DFT results

When Sc substituting for Ti in TiTaCo3Cu (R3m) (1 in 4) is calculated with BEEF-vdW (remark: doubtful: it includes the strain energy of another functional's geometry), the substitution energy E_sub is 0.0 eV.

When Sb replacing As in As1 Cu3 S2 Se2 (#42) (site fraction 1/4) is calculated with PET-OMAD-S (machine-learned potential), the substitution energy E_sub is -0.1 eV.

We ran r²SCAN on Ga replacing Al in Al1 Sn1 V6 (#200) (site fraction 1/4) (remark: doubtful: the cells may be in different spin or electronic states, so their differences needn't come from the stated change) and found that its substitution energy E_sub is -0.5 eV.

We ran r2SCAN+SOC on Sr replacing vanadium in D022 vanadium trialuminide (site fraction 1/9) (remark: doubtful: it includes the strain energy of another functional's geometry) and found that its substitution energy E_sub is 4.2 eV.

When Sb replacing Co in L12 VCo3 (site fraction 1/24) is calculated with optPBE-vdW, the substitution energy E_sub is 1.0 eV.

We ran BEEF-vdW on Bi replacing Ag in Ag1 Co2 S4 (#141) (site fraction 1/4) and found that its substitution energy E_sub is 0.3 eV.

When Si substituting for Ge in Y6ZnGeN8 (P-42m) (1 in 4) is calculated with r²SCAN, the substitution energy E_sub is -2.0 eV.

We ran HSE06 on Al substituting for Ga in BaPd3Ga2 (P6/mmm) (1 in 12) and found that its substitution energy E_sub is -0.1 eV.

We ran PBEsol on Sc replacing Ta in Ta2GaC MAX phase (site fraction 1/16) and found that its substitution energy E_sub is -0.6 eV.

We ran r²SCAN on As replacing Te (5-fold site) in a sheet of In1 Sb1 Te2 (site fraction 1/16) (remark: doubtful: it includes the strain energy of another functional's geometry) and found that its substitution energy E_sub is 0.5 eV.

We ran r²SCAN on Mn replacing Ni in Ga1 Ni4 Sc1 (#216) (site fraction 1/16) and found that its substitution energy E_sub is 0.2 eV.

We ran r2SCAN+SOC on Mo replacing Ti (site 1 of 7) in Nb3 Ti13 (#38) (site fraction 1/26) (remark: doubtful: it includes the strain energy of another functional's geometry) and found that its substitution energy E_sub is -0.2 eV.

When O replacing N (site 4 of 6) in Hf3 N6 Nb1 Ta2 (#156) (site fraction 1/24) is calculated with r²SCAN, the substitution energy E_sub is -1.0 eV.

When Cl replacing Si in magnesium silicide (#225) (site fraction 1/16) is calculated with r²SCAN (remark: doubtful), the substitution energy E_sub is 0.1 eV.

When Ca substituting for Ba (14-fold site) in Ba5Ag3 (P63/mcm) (1 in 20) is calculated with GAM (remark: doubtful: it includes the strain energy of another functional's geometry), the substitution energy E_sub is -0.1 eV.

When Al replacing Hg (site 2 of 2) in ordered Hg0.75Zn0.25Se (#121) (site fraction 1/12) is calculated with r2SCAN+D3(BJ)-ATM+SOC, the substitution energy E_sub is -1.0 eV.

When Ru substituting for W in D019 WIr3 (P63/mmc) (1 in 6) is calculated with r²SCAN, the substitution energy E_sub is 1.7 eV.

We ran PBEsol on S substituting for N (site 2 of 3) in Hf3Zr4N7 (R3) (1 in 14) (remark: doubtful) and found that its substitution energy E_sub is 2.4 eV.

When Mg substituting for Sn in delta-AuSn (P63/mmc) (1 in 16) is calculated with PBEsol (remark: doubtful), the substitution energy E_sub is -0.5 eV.

When Cl replacing Se (site 1 of 2) in Ir4 La1 Se8 (#166) (site fraction 1/16) is calculated with MS-PBEl (remark: doubtful: it includes the strain energy of another functional's geometry), the substitution energy E_sub is -0.3 eV.

When Al replacing Ni in Ni1 P1 Rh1 (#129) (site fraction 1/8) is calculated with PET-OMat-S (machine-learned potential), the substitution energy E_sub is 1.1 eV.

When O substituting for N (site 1 of 6) in YSc3In2N6 (P3m1) (1 in 24) is calculated with r2SCAN+rVV10 (remark: doubtful: it includes the strain energy of another functional's geometry), the substitution energy E_sub is -3.0 eV.

When Y replacing Sc (site 1 of 4) in In2 Sc9 Zr1 (#123) (site fraction 1/18) is calculated with WC (remark: doubtful: it includes the strain energy of another functional's geometry), the substitution energy E_sub is 0.3 eV.

We ran vdW-DF on Bi substituting for Li in LiLa2FeO6 (R-3) (1 in 4) (remark: not the ground state; doubtful: it includes the strain energy of another functional's geometry) and found that its substitution energy E_sub is 4.3 eV.

When W replacing Ta in O6 Sr1 Ta3 (#160) (site fraction 1/15) is calculated with OFR2 (remark: doubtful: it includes the strain energy of another functional's geometry), the substitution energy E_sub is 2.1 eV.

When Sb replacing Te (site 4 of 6) in Cd6 Hg1 Se1 Te6 (#160) (site fraction 1/18) is calculated with r²SCAN, the substitution energy E_sub is 1.2 eV.

We ran PET-OMat-S (machine-learned potential) on Sb replacing Ni (site 1 of 2) in Ge1 Ni3 S4 (#121) (site fraction 1/12) and found that its substitution energy E_sub is 2.0 eV.

When Zn replacing Pt in Co1 Fe1 Ni5 Pt1 (#123) (site fraction 1/4) is calculated with PBEsol, the substitution energy E_sub is -0.3 eV.

When Se replacing Te in 1T-hafnium ditelluride (site fraction 1/18) is calculated with SOGGA (remark: doubtful: it includes the strain energy of another functional's geometry), the substitution energy E_sub is -0.7 eV.

When Ga substituting for Ge in Na2CdGeSe4 (I-4) (1 in 4) is calculated with SG4 (remark: doubtful: it includes the strain energy of another functional's geometry), the substitution energy E_sub is 0.4 eV.

When Cu replacing Hf in zircon-type hafnium silicate (site fraction 1/8) is calculated with r²SCAN, the substitution energy E_sub is 13.8 eV.

We ran AM05 on Ag replacing Nb in niobium monosulfide (#156) (site fraction 1/18) (remark: doubtful: it includes the strain energy of another functional's geometry) and found that its substitution energy E_sub is 2.2 eV.